DFT results

Crystal  Space group  Functional  Result
TaCuO3F  P-1, #2  r²SCAN and HSE06  high-frequency dielectric constant 3.70; lattice contribution to the static dielectric constant 6.56; n 1.92; Δn 0.204; normal-incidence reflectance below the band gap 0.100; electronic polarizability 8.47 Å³ per formula unit
CaScO4B  Pnma, #62  DFT (r2SCAN)  high-frequency dielectric constant 3.35; lattice contribution to the static dielectric constant 9.77; n 1.83; Δn 0.020; normal-incidence reflectance below the band gap 0.086; electronic polarizability 8.47 Å³ per formula unit
beta-osmium tetraphosphide  -  hybrid DFT (HSE06)  high-frequency dielectric constant 13.3; n 3.65; Δn 0.113; normal-incidence reflectance below the band gap 0.325; electronic polarizability 15.0 Å³ per formula unit
luzonite AlGa3As4  -  hybrid DFT (HSE06)  high-frequency dielectric constant 10.1; n 3.18; Δn 0.000; normal-incidence reflectance below the band gap 0.272; electronic polarizability 32.8 Å³ per formula unit